V<sub>4</sub>FeCuO<sub>12</sub> in C2 / Boltzmann equation in r2SCAN+U / mean relative phonon linewidth at 300 K (BTE, r2SCAN+U): 8.14 %
MnMg<sub>6</sub>CaO<sub>8</sub> in P4/mmm / Boltzmann equation in r2SCAN+U / mean relative phonon linewidth at 300 K (BTE, r2SCAN+U): 2.15 %
Mn<sub>3</sub>Cd<sub>2</sub>O<sub>8</sub> in C2/m, temperature: 300 / Boltzmann equation in r2SCAN+U / mean relative phonon linewidth at 300 K (BTE, r2SCAN+U): 1.10 % / relative contribution of phonon coherences to the lattice thermal conductivity at 300 K (BTE, r2SCAN+U): 2.55 %
Cu3MgFe2O8 in C2/m, temperature: 300, grain: 20 / Boltzmann equation in r2SCAN+U / mean relative phonon linewidth at 300 K (BTE, r2SCAN+U): 1.12 % / relative contribution of phonon coherences to the lattice thermal conductivity at 300 K (BTE, r2SCAN+U): 2.30 %
LaCu7O12 in Im-3, temperature: 300 / Boltzmann equation in r2SCAN+U / mean relative phonon linewidth at 300 K (BTE, r2SCAN+U): 0.90 %
VSnO<sub>4</sub> in I4<sub>1</sub>md, temperature: 300 / Boltzmann equation in r2SCAN+U / mean relative phonon linewidth at 300 K (BTE, r2SCAN+U): 4.28 % / relative contribution of phonon coherences to the lattice thermal conductivity at 300 K (BTE, r2SCAN+U): 16.42 %
VScO<sub>3</sub> in Ibca, temperature: 300 / Boltzmann equation in r2SCAN+U / mean relative phonon linewidth at 300 K (BTE, r2SCAN+U): 0.98 % / relative contribution of phonon coherences to the lattice thermal conductivity at 300 K (BTE, r2SCAN+U): 5.52 %
FeMg<sub>14</sub>CaO<sub>16</sub> in Pmmm / Boltzmann equation in r2SCAN+U / mean relative phonon linewidth at 300 K (BTE, r2SCAN+U): 1.07 %
MnHgMg<sub>6</sub>O<sub>8</sub> in P4/mmm / Boltzmann equation in r2SCAN+U / mean relative phonon linewidth at 300 K (BTE, r2SCAN+U): 5.40 %
Al2VO5 in C2/c, temperature: 300 / Boltzmann equation in r2SCAN+U / mean relative phonon linewidth at 300 K (BTE, r2SCAN+U): 1.28 % / relative contribution of phonon coherences to the lattice thermal conductivity at 300 K (BTE, r2SCAN+U): 4.47 %
quadruple perovskite Ti<sub>4</sub>Cu<sub>3</sub>SrO<sub>12</sub> / Boltzmann equation in r2SCAN+U / mean relative phonon linewidth at 300 K (BTE, r2SCAN+U): 2.90 %
SnV6O12 in P-1, temperature: 300 / Boltzmann equation in r2SCAN+U / mean relative phonon linewidth at 300 K (BTE, r2SCAN+U): 3.00 % / relative contribution of phonon coherences to the lattice thermal conductivity at 300 K (BTE, r2SCAN+U): 15.00 %